compound  system  method  remark  additional specific resistance due to the solute [fΩ m²]  resistance–area product (RA) [fΩ m²]  average probability of electron reflection [%]  Landauer–Büttiker conductance per unit area [×10¹⁵ S/m²]
L12 Al3Sc Σ5 (210)[001] symmetric tilt boundary with Ag replacing Al  boundary loaded with 2.68 solute atoms per nm²  PBEsol + Landauer transport  the same calculation in r2SCAN missed its lab check on pure metals' clean boundaries; may not be converged  0.76  2.24  56.4  0.2521
interstitial H at the Σ9 (221)[1-10] symmetric tilt grain boundary in fluorite CoSi2  boundary loaded with 2.36 solute atoms per nm²  LAK + Landauer transport  the same calculation in r2SCAN missed its lab check on pure metals' clean boundaries; may not be converged  0.15  2.21  64.0  0.2902